harmonic transition-state theory on RPBE//rev-vdW-DF2 gives the splitting of adsorbed Ir(acac)(CO)2 into Ir(CH3C(O)CC(CH3)O)(CO)2* and H* on Ir(111) with a preadsorbed Al density of 11.2 per nm² (1.61 nm² cell, acac: acetylacetonate) (remark: the surface itself rearranges; a bond is so stretched that an adsorbate may be little more than its pieces; the layer rearranges into a higher form than its reference, and a lower one may exist; it may split as it lands; the barrier may be far too high, as the path may not begin at the reactant's lowest pose; the search may have missed a lower arrangement of the layer; the barrier may be too low, as DFT didn't follow the whole path; may be too fast, as any rise to the separated fragments isn't counted) a log10 k_fwd (s⁻¹) at 200 °C of -4.5, a log10 k_fwd (s⁻¹) at 300 °C of -1.6 and a log10 k_fwd (s⁻¹) at 400 °C of 0.5.
harmonic transition-state theory on optB88-vdW//rev-vdW-DF2 gives the reaction Al(CH3CH(CH2)CH3)Br* → Al(CH3CH(CH2)CH3)* + Br* on Al-terminated D023-ZrAl3(110) (remark: the same calculation in rev-vdW-DF2 missed its lab check on barriers) a log10 k_fwd (s⁻¹) at 200 °C of 10.9, a log10 k_fwd (s⁻¹) at 300 °C of 11.1, a log10 k_fwd (s⁻¹) at 400 °C of 11.2 and a 300 °C reverse rate constant per site at unit coverages, log10(k/s⁻¹) of 11.2.
harmonic transition-state theory on optB88-vdW//rev-vdW-DF2 gives the reaction SiH3CH3* → CH3* + SiH3* on Ni/Si-terminated NiSi(111) precovered with 1.3 iPr-amd per nm² (1.54 nm² cell, iPr-amd: N,N'-diisopropylacetamidinate) (remark: the same calculation in rev-vdW-DF2 missed its lab check on clean surfaces' barriers; an adsorbed state may be short-lived; only an estimate, as no saddle converged) a log10 k_fwd (s⁻¹) at 200 °C of -4.2, a log10 k_fwd (s⁻¹) at 300 °C of -1.6 and a log10 k_fwd (s⁻¹) at 400 °C of 0.2.
harmonic transition-state theory on r2SCAN+rVV10//rev-vdW-DF2 gives the transfer of the cyclo[CCHCHCHCHCH] ligand from adsorbed Ti(cyclo[CCHCHCHCHCH])(C6H6) to the Si/Ti-terminated Ti5Si3(0001) surface to leave adsorbed Ti(C6H6) (remark: the same calculation in rev-vdW-DF2 missed its lab check on barriers; run without spin, with rev-vdW-DF2's change with spin added; the program warned about an electronic state; a much lower path may exist) a log10 k_fwd (s⁻¹) at 200 °C of -4.5, a log10 k_fwd (s⁻¹) at 300 °C of -1.5, a log10 k_fwd (s⁻¹) at 400 °C of 0.7 and a 300 °C reverse rate constant per site at unit coverages, log10(k/s⁻¹) of 1.2.